Simulation summary

With an independent-particle absorption spectrum (r2SCAN, shifted to HSE06's gap), we obtain for RbBr₂Cl in R3m, #160 a birefringence at 589 nm of 1.076, a refractive index at 589 nm of 2.05 and a calculated height of the onset of absorption above the band gap of 0.29 eV.
Calculations on SnRbAs in P6₃mc, #186 (gap: own, wavelength: 589, thickness: 500) with r2SCAN yield a birefringence at 589 nm of 1.314.